NiAs-type CrTe(10-10) surface (P63/mmc, hexagonal), 10.7 Å film | PBE | E_surf 0.42 J m-2
HfSnO4(010) surface (P21/m, monoclinic), 5.2 Å film | PBEsol | E_surf 1.69 J m-2
PdSe2 (Pa-3), (001) surface, 12.5 Å film | optB86b-vdW (remark: doubtful: it includes the strain energy of another functional's geometry) | E_surf 0.55 J m-2
orthorhombic PtSi(010) surface, 9.1 Å film | LDA (remark: doubtful: it includes the strain energy of another functional's geometry) | E_surf 1.73 J m-2
γ-TiCu (P4/nmm), (101) surface, 11.1 Å film | PBEsol (remark: doubtful: it includes the strain energy of another functional's geometry) | E_surf 2.39 J m-2
MnP-type IrSi (Pnma), (100) surface, 11.1 Å film | r2SCAN (remark: doubtful: it includes the strain energy of another functional's geometry) | E_surf 2.77 J m-2
In2GaP3(100) surface (I-4m2, tetragonal), 4.0 Å film | RPBE (remark: doubtful: it includes the strain energy of another functional's geometry) | E_surf 0.39 J m-2
Sr2ZrTiO6(100) surface (I4/m, tetragonal), 11.2 Å film | PBE (remark: doubtful: it includes the strain energy of another functional's geometry) | E_surf 0.96 J m-2
γ′-Ni3Ga(111) surface, 8.1 Å film | MACE-MPA-0 (machine-learned potential) | E_surf 1.83 J m-2
CuZr2(110) surface (C2/m, monoclinic), 12.0 Å film | PET-OMat-S (machine-learned potential) | E_surf 1.62 J m-2
Al2Ti(111) surface (Fm-3m, cubic), 7.1 Å film | PBE (remark: doubtful: the cells may differ in a second way, such as a distortion that only some of them made, so their differences needn't come from the stated change) | E_surf 0.80 J m-2
SnSiO4(010) surface (Cmmm, orthorhombic), 6.5 Å film | MACE-MPA-0+D3(BJ) (machine-learned potential) | E_surf 1.31 J m-2
Ca2Bi(100) surface (I4/mmm, tetragonal), 12.1 Å film | PBE | E_surf 0.60 J m-2
ZrTiS4(010) surface (P21/m, monoclinic), 7.3 Å film | PBEsol | E_surf 0.74 J m-2
FeNiTe2(11-20) surface (P-3m1, trigonal), 5.8 Å film | PBE+rVV10L (remark: doubtful: it includes the strain energy of another functional's geometry) | E_surf 0.88 J m-2
Bi-I(11-20) surface, 9.2 Å film | r2SCAN (remark: doubtful: it includes the strain energy of another functional's geometry) | E_surf 0.35 J m-2; vs experimental value: Bi (phase not stated): mean surface energy = 0.55 J/m² (523 K, approximate value)
YAlN2 (R-3m), (11-20) surface, 6.4 Å film | PBEsol | E_surf 1.76 J m-2
CaBi2(001) surface (Cmcm, orthorhombic), 9.0 Å film | PET-MAD-S 1.6 (machine-learned potential) | E_surf 0.50 J m-2
NbSiC2(10-10) surface (P63mc, hexagonal), 5.5 Å film | PBE (remark: doubtful: it includes the strain energy of another functional's geometry) | E_surf 1.68 J m-2
hcp Al(10-11) surface, 10.9 Å film | MEAM (force field) | E_surf 0.72 J m-2; vs experimental value: Al (Fm-3m): mean surface energy = 1.08 J/m² (solid at melting point)
Ga2AlAs3 (P3m1), (11-20) surface, 10.1 Å film | PBE+D3(BJ) (remark: doubtful: it includes the strain energy of another functional's geometry) | E_surf 0.87 J m-2
NbMo (P2/m), (100) surface, 9.3 Å film | r2SCAN (remark: doubtful: it includes the strain energy of another functional's geometry) | E_surf 2.92 J m-2
wurtzite CdS (P63mc), (10-10) surface, 18.2 Å film | PET-OMat-S (machine-learned potential) | E_surf 0.32 J m-2
ScInN2(11-20) surface (R-3m, rhombohedral), 4.9 Å film | PBE (remark: doubtful: it includes the strain energy of another functional's geometry) | E_surf 2.07 J m-2
RhCo (P63/mmc), (10-10) surface, 4.6 Å film | MACE-MPA-0 (machine-learned potential) | E_surf 1.90 J m-2
Ag3PS4(100) surface (Pmn21, orthorhombic), 3.8 Å film | r2SCAN | E_surf 0.43 J m-2
Mg2BeCd2Te5(11-20) surface (R3m, rhombohedral), 4.5 Å film | PET-OMat-S (machine-learned potential) | E_surf 0.17 J m-2
WGeSi(100) surface (Cmcm, orthorhombic), 9.2 Å film | LDA (remark: doubtful: it includes the strain energy of another functional's geometry) | E_surf 2.26 J m-2
PdNiSi2(010) surface (Pmn21, orthorhombic), 16.1 Å film | r2SCAN | E_surf 1.80 J m-2
InTe(010) surface (C2/m, monoclinic), 6.7 Å film | PBEsol | E_surf 0.46 J m-2
CoB (Pnma), (001) surface, 5.8 Å film | PBE (remark: doubtful: it includes the strain energy of another functional's geometry) | E_surf 3.07 J m-2
Sc4AlN5(100) surface (C2/m, monoclinic), 4.5 Å film | PBE | E_surf 3.35 J m-2